Task: estimate the HSE06 result for VSF3 (#14).
Answer: ε_inf 3.31, refraction index 1.82, optical anisotropy Δn 0.220, sub-bandgap reflectance 0.084 and electronic polarizability 7.67 Å³ per formula unit

Task: estimate the HSE06 result for Mn3O2(BO3) (#55).
Answer: ε_inf 4.88, refraction index 2.21, optical anisotropy Δn 0.404, sub-bandgap reflectance 0.142 and electronic polarizability 12.5 Å³ per formula unit

Task: estimate the HSE06 result for Cs2NiFe(CN)6 (Fm-3m).
Answer: ε_inf 2.99, refraction index 1.73, optical anisotropy Δn 0.000, sub-bandgap reflectance 0.071 and electronic polarizability 25.3 Å³ per formula unit

Q: What does HSE06 give for Ba3Cr2MoO9 (P63/mmc)?
A: The ε_inf is 5.26, the refraction index is 2.29, the optical anisotropy Δn is 0.073, the sub-bandgap reflectance is 0.154 and the electronic polarizability is 27.6 Å³ per formula unit.